Simulation summary

Pb3MgSnS5 (space group R3m) | HSE06 | calculated VBM–CBM gap: 0.53 eV
MgCd2CuO4 (space group R3m) | HSE06 | net magnetization: 0.12 μB per atom
WMo2 (space group Fd-3m) | PBEsol (remark: without LO-TO splitting) | highest optical phonon frequency at Γ: 396 cm⁻¹
Co2Al2PbSi (space group Imma), same cell size and shape as Co2Al2SiGe | MACE-MPA-0 (machine-learned potential) (remark: without LO-TO splitting) | highest optical phonon frequency at Γ: 480 cm⁻¹
NaRuPb2O6 (space group R3) | PBEsol | volume: 13.5 Å3/atom
ordered Cd0.8Zn0.2O (space group I4) | MACE-MPA-0 (machine-learned potential) (remark: without LO-TO splitting) | highest optical phonon frequency at Γ: 407 cm⁻¹
Y4AgIn (space group P4/mmm) | r²SCAN | bulk resistivity × MFP, c direction: 47.30 10⁻¹⁶ Ω m²
RbKNa4H6 (space group C2/m) | HSE06 (remark: doubtful: it includes the strain energy of another functional's geometry) | mixing energy relative to KNa2H3 and RbNa2H3 in the Immm structure: 1.391 meV atom⁻¹
WAlO4 (space group Cmmm), under biaxial strain of +2.4% in the (010) plane | HSE06 | calculated VBM–CBM gap: 0.00 eV
Ba4SbI2Cl3 (space group Cm) | PBEsol | enthalpy of formation: -2.03 eV per atom
SrAuGe3 (space group I4mm) | PBEsol | volume: 21.2 Å3/atom
RhAl3 (space group Cmcm) | PET-OMat-S (machine-learned potential) | Voigt–Reuss–Hill shear modulus: 55.98 GPa | VRH Young's modulus: 143.8 GPa | relative total energy (P63/mmc phase taken as zero): 2.92 meV atom⁻¹ | Hill-averaged Poisson ratio: 0.284 | longitudinal wave speed cL in a polycrystal: 6.110 km/s | transverse sound velocity vt of the polycrystalline aggregate: 3.355 km/s
Ta3WCo2 (space group Fmm2), -1.5% biaxial strain in the (001) plane | PBEsol | lowest zone-center optical phonon frequency (negative if imaginary): 95.20 cm⁻¹
WTi5 (space group C2/m) | PET-OMat-S (machine-learned potential) | B0: 116 GPa
CeFe2Si2 (space group I4/mmm) | SevenNet-l3i5 (machine-learned potential) | lowest zone-center optical phonon frequency (negative if imaginary): 132.8 cm⁻¹
Mg2GeO4 (space group Fd-3m) | optB88-vdW | calculated VBM–CBM gap: 3.09 eV [measured: Mg2GeO4 (spinel, Fd-3m): optical gap = 5.1 eV (film, spectroscopic ellipsometry)]
aluminium orthovanadate (space group F-43m) | LAK | enthalpy of formation: -2.88 eV per atom
Ca3MgCdAl (space group I4/mmm) | r²SCAN | calculated VBM–CBM gap: 0.00 eV
ZrRu2Si2 (space group I4/mmm), same cell size and shape as ZrNi2Si2 | PBEsol | bulk resistivity × MFP, c direction: 6.130 10⁻¹⁶ Ω m²
GeSi3C6 (space group Cm) | HSE06 | enthalpy of formation: 0.57 eV per atom
CoNi2Cd3 (space group P4/mmm), same cell size and shape as CoNi2Ga3 | PBEsol | near-Fermi-level density of states (DOS, window half-width ≈ 0.2 eV): 0.570 states/eV per atom
Ta5Ru (space group P4/mmm) | HSE03 | calculated VBM–CBM gap: 0.00 eV
ordered Cs0.25Rb0.25Li0.5Cl (space group Amm2) | r²SCAN | volume: 28.2 Å3/atom
Li2HfI6 (space group R-3) | PET-OMAD-S+D3(BJ) (machine-learned potential) (remark: without LO-TO splitting) | highest optical phonon frequency at Γ: 274 cm⁻¹
InMnGaF6 (space group P312) | mTASK | net magnetization: 0.56 μB per atom
LiSc2NbO6 (space group R3) | MACE-MPA-0 (machine-learned potential) (remark: without LO-TO splitting) | highest optical phonon frequency at Γ: 704 cm⁻¹
LiTiPdGa (space group F-43m) | PBEsol | lowest zone-center optical phonon frequency (negative if imaginary): 186.6 cm⁻¹ | average high-frequency dielectric constant: 23.05 | isotropically averaged refractive index n(λ → ∞): 4.801 | linear birefringence (e-ray index minus o-ray index): 0.000
Na2HgO2 (space group I4/mmm), -1% [100] uniaxial strain | B3LYP | calculated direct gap Eg,dir: 3.413 eV
Ba3Sr3As4P2 (space group P-62m) | PBEsol (remark: doubtful: the gap is so narrow that the bands may be inverted) | harmonic mean of the directional hole effective masses: 0.603 m₀
Zn5S2SeTe2 (space group Cm), +2% biaxial strain in the (001) plane | r²SCAN (remark: without LO-TO splitting) | highest optical phonon frequency at Γ: 303 cm⁻¹
RbYIn2F6 (space group R3), external pressure of 1.5 GPa | PBEsol | lowest zone-center optical phonon frequency (negative if imaginary): 38.11 cm⁻¹
TiIrCu (space group I4mm) | r²SCAN | volume: 13.9 Å3/atom